Simulation summary

Compound	Symmetry	Theory	Remark	net magnetization [μB per atom]
LuInF₆	Imma, #74	r2SCAN	-	0.00
KCr₂Si₂O₈	C2/m, #12	r2SCAN	the magnetic order is undecided	0.38
MnRu	Pnma, #62	r2SCAN	-	0.00
AcIn₃	Pm3̄m, #221	r2SCAN	-	0.00
TiMoI2Cl4	C2	r²SCAN+U+rVV10	-	0.00
NaYS₂	R3̄m, #166	PBE	-	0.00
Ta₅B₆	Cmmm, #65	r2SCAN	-	0.00
OH₃F	R3m, #160	PBE	-	0.00
CaZnPb	P63/mmc	r2SCAN	-	0.00
MgPtO₃	R3̄, #148	vdW-DF-cx	-	0.00
LaAcMo₂N₆	Cm, #8	r²SCAN+D4	-	0.00
Zr₂FeH₅	I4/m, #87	r2SCAN	-	0.00